Calculations on a tin substitutional on gallium (Sn_Ga) (11-fold site) in YZnGa5 (P4/mmm) (substituted fraction x = 1/20) with r2SCAN meta-GGA yield a substitutional energy of 0.47 eV.
With r2SCAN meta-GGA, we obtain for a titanium substitutional on scandium (Ti_Sc) in L21 ScCu2Al (substituted fraction x = 1/8) a substitutional energy of 0.34 eV.
With PET-OMat-S (machine-learned potential), we obtain for an iron substitutional on aluminum (Fe_Al) (site 1 of 2) in In2AlAs3 (Pm) (substituted fraction x = 1/4) a substitutional energy of 2.05 eV.
Calculations on a lead substitutional on gallium (Pb_Ga) in Sr3Ga3Si2SbO14 (P321) (substituted fraction x = 1/6) with r2SCAN meta-GGA yield a substitutional energy of 4.36 eV.
Calculations on an arsenic substitutional on phosphorus (As_P) in Zr5P2S4 (R-3m) (substituted fraction x = 1/6) with rVV10 yield a substitutional energy of 0.84 eV.
With OFR2, we obtain for a germanium substitutional on gallium (Ge_Ga) in Zr6FeGa2 (P-62m) (substituted fraction x = 1/6) (remark: doubtful: it includes the strain energy of another functional's geometry) a substitutional energy of -0.66 eV.
With r2SCAN+D3(BJ)-ATM, we obtain for Ta substituting for Zr in ZrTiSe4 (P2/m) (1 in 4) a substitutional energy of 1.90 eV.
With r2SCAN meta-GGA, we obtain for a titanium substitutional on calcium (Ti_Ca) in cubic antiperovskite Ca3GeO (substituted fraction x = 1/24) (remark: doubtful) a substitutional energy of 1.91 eV.
Calculations on a tin substitutional on gallium (Sn_Ga) in Ba5InGa2 (Fmmm) (substituted fraction x = 1/8) with r2SCAN meta-GGA yield a substitutional energy of -0.97 eV.
With DFT (PBEsol), we obtain for Cu substituting for Au in BaCa2Au2 (I4/mmm) (1 in 10) a substitutional energy of 1.57 eV.
With DFT (PBEsol), we obtain for a magnesium substitutional on aluminum (Mg_Al) (site 3 of 8) in ordered AlP0.125As0.625Sb0.25 (Cm) (substituted fraction x = 1/24) (remark: doubtful) a substitutional energy of 0.44 eV.
Calculations on a cadmium substitutional on scandium (Cd_Sc) in MgScNO (P4/mmm) (substituted fraction x = 1/8) with DFT-LDA (remark: doubtful: it includes the strain energy of another functional's geometry) yield a substitutional energy of 6.61 eV.